optPBE-vdW gives cubic NbFeIrAl intermetallic in F-43m a total magnetic moment per atom of 0.24 μB per atom.